Simulation summary

Formula  Space group  System  Functional  Result
beta-MgPd3  No. 221  -  GGA-PBEsol  density of states N(E) averaged over approximately EF ± 0.2 eV 0.958 states/eV per atom; avg. Fermi velocity vF 3.287 10⁵ m/s; Drude ħω_p (rms average over x, y and z) 6.004 eV; ⟨ρλ⟩ (orientational average) 7.598 10⁻¹⁶ Ω m²
hexagonal NiSb  -  uniaxial strain ε = -3% along [0001]  WC  density of states N(E) averaged over approximately EF ± 0.2 eV 0.543 states/eV per atom; avg. Fermi velocity vF 5.881 10⁵ m/s
Cu3Au-type Pt3In  -  biaxially strained by -1.5% in the (001) plane  LDA  density of states N(E) averaged over approximately EF ± 0.2 eV 0.705 states/eV per atom; avg. Fermi velocity vF 4.097 10⁵ m/s; total energy per atom referenced to zero strain 6.381 meV atom⁻¹; average in-plane stress (σxx + σyy)/2 (tensile > 0) -4.363 GPa
Lu  No. 194  uniaxial strain ε = -2% along [0001]  WC  density of states N(E) averaged over approximately EF ± 0.2 eV 1.494 states/eV per atom; avg. Fermi velocity vF 3.575 10⁵ m/s